Q: What does DFT-HSE06 give for AgInSeTe in I212121?
A: The theoretical E_g^dir is 0.931 eV.